First-principles data

We ran DFT (r2SCAN) on CrRuGa (space group #107) and found that its orbital-resolved DOS at EF for Cr 3d (eV⁻¹ per Cr atom) is 0.87, its orbital-resolved DOS at EF for Ru 4d (eV⁻¹ per Ru atom) is 0.61, its orbital-resolved DOS at EF for Ga 4s (eV⁻¹ per Ga atom) is 0.026 and its orbital-resolved DOS at EF for Ga 4p (eV⁻¹ per Ga atom) is 0.15.
We ran r²SCAN+U on TmMoO4 (space group #15) and found that its valence-band hole effective mass at an angle of 11° to c is 3.0 m_0, its hole effective mass mh* at 11° from the (100) normal is 18 m_0 and its b-axis hole effective mass is 29 m_0.
We ran r²SCAN+rVV10 shifted to the HSE06 gap on RaCaCl4 (space group P2/c) and found that its direct absorption edge (α = 1 μm⁻¹) is 6.66 eV, its calculated E_onset − Eg is 0.10 eV, its direct absorption edge (α = 10 μm⁻¹) is 7.35 eV, its linear absorption coefficient (direct transitions, 589 nm) is 0.00 per μm and its ideal solar cell efficiency η (thickness L = 0.5 μm, direct absorption) is 0.0 %.
We ran DFT (r2SCAN) on CeNiAl4 (space group #63) and found that its 3p orbital population per Al atom (occupied states) is 2.0 and its band center ε_3p − EF of occupied Al states is -3.24 eV.